Calculated properties

Formula & Case & Method & Remark & Result \\
\hline
amorphous Al2O3 with 7.2 OH per nm² & reaction Mo(C6H6)2 → Mo(C6H6)* + C6H6 at a full inhibitor layer of bis(dimethylamino)dimethylsilane (bound by SiMe2(NMe2)2 + H* → SiC4H12N* + C2H7N; 1.8 per nm²), less one molecule per cell,, 1.11 nm² cell & r2SCAN+rVV10 & not checked against measurements; a structure isn't fully relaxed; one patch of a glass that a learned potential made; the slab has a lower form & ΔE, separated reactants → separated products 1.69 eV \\
borophosphosilicate glass with three B and two P to 14 Si (modelled as Si28B6P4O75) & reaction B-O + NH3 → B-NH2 + H-O of one molecule with one B-O bond, at one 1.38 Å bond picked for a low transition state, with the attacked B bonded to 3 O, and the leaving O to 1 B and 1 P at an angle of 140° to the bond & rev-vdW-DF2 on r2SCAN+rVV10 geometries & the same calculation in r2SCAN+rVV10 missed its lab check on reaction energies; the glass is a bond-switching model; other bonds change too & reaction energy ΔE referenced to the isolated molecule and the bare glass, negative if favorable 0.02 eV \\
CCN_ad → CN_ad + C$_{ad}$ step on the Si-terminated PtSi(011) slab (bulk cell with b < a < c) & - & optB88-vdW//rev-vdW-DF2 & not checked against measurements & surface reaction energy ΔE, each adsorbate in its own cell 1.00 eV \\
the reaction CH3CH2CHCH2* → CH3CHCHCH2* + H* on Ru(10-15) & - & optB88-vdW//rev-vdW-DF2 & not checked against measurements & surface reaction energy ΔE, each adsorbate in its own cell -0.57 eV \\